* amorphous InGaZnO₄ (quenching rate = 270 K/ps) containing one interstitial O₂ molecule, void-adjacent site whose q = 0 configuration is triplet O₂ with neither O metal-bound: HSE06 (relaxed in HSE06) (remark: a learned potential made the glass; not checked against measurements, and a related check on crystals missed; one site in one model; includes a lasting rearrangement of the glass) transition level below conduction band (0/-2) 0.85 eV, transition level below conduction band (0/-1) 0.75 eV, transition level below conduction band (-1/-2) 0.94 eV